Simulation summary

| Formula | Space group | Method | Remark | Result |
|---|---|---|---|---|
| AlCu₄LiO₈ | F4̄3m, no. 216 | r2SCAN+U | - | net magnetic moment 0.00 μB/atom |
| Ni₃GeS₅ | P2₁/c, no. 14 | r2SCAN+rVV10 | - | largest atomic moment 0.86 μB; magnetisation 0.00 T; size of the spin polarisation at Fermi level 0.00 %; lead of parallel spins over the best other order -40 meV per magnetic atom |
| Li₄O | P6/mmm, no. 191 | r2SCAN meta-GGA | - | volume 13.5 Å³/atom |
| MoCeO₃ | Pnma, no. 62 | r2SCAN+U | the magnetic order is undecided | largest atomic moment 1.67 μB; magnetisation 0.18 T; lead of parallel spins over the best other order -37 meV per magnetic atom |